C₇H₈O₃ (P2₁/c) was studied in r2SCAN+rVV10, where its formation energy from the elements equals -0.32 eV atom⁻¹.

Within r2SCAN+rVV10, La₆CBi₂ (Fm3̄m) is found to have a formation energy from the elements of -0.62 eV atom⁻¹.

Ga₄In₂Zn₃ (Fmmm) was studied in DFT-r2SCAN, where its formation energy from the elements equals 0.12 eV atom⁻¹.

YNaGeCl₆ (P3̄1c) was studied in r2SCAN+rVV10, where its formation energy from the elements equals -1.98 eV atom⁻¹.

Sc₆As₂PSe₃ (C2/m) was studied in DFT-r2SCAN, where its formation energy from the elements equals -1.79 eV atom⁻¹.

Ru₆MnSi₅ (Cmmm) was studied in DFT-r2SCAN, where its formation energy from the elements equals -0.63 eV atom⁻¹.

Within DFT-r2SCAN, Na5UO6 (C2/m) is found to have a formation energy from the elements of -2.26 eV atom⁻¹.

Os₂Sr₃LiO₉ (P3̄m1) was studied in DFT-r2SCAN, where its formation energy from the elements equals -2.21 eV atom⁻¹.